amorphous In-Ga-Zn oxide (In:Ga:Zn = 2:1:2), O atom (neighbours Ga at 1.80 Å (which has 4 O), Ga at 1.89 Å (3 O), Zn at 1.95 Å (5 O); 3.0 Å from the defect) at an O vacancy holding one H (charge -1; as H on metal; the missing O was bonded to 1 In, 1 Ga and 2 Zn; nearest metals Ga at 1.5 Å, In at 1.9 Å, Zn at 2.2 Å, In at 3.0 Å and In at 3.6 Å) | r2SCAN (remark: not checked against measurements; a learned potential made the glass; metals trap two of the electrons, and in HSE06 such forms are almost never as stable as charge +1; without the cell's charged background, about 0.2 eV higher per unit of positive charge; with the core hole its sign may differ) | initial-state oxygen 1s core-electron binding energy minus its mean value in the film without defects: -0.27 eV | defect-induced initial-state shift in the O 1s binding energy of the same atom: -0.34 eV
the gas-phase dissociation MeCpH⁺ → C5H5⁺ (SMILES [C]1=CC=CC1) + CH3, parent molecule: 1-methylcyclopentadiene | ωB97M-V//ωB97X-D3(BJ) (remark: not checked against measurements; a ground state's spin is unsure) | ΔE of dissociation at 0 K: 5.01 eV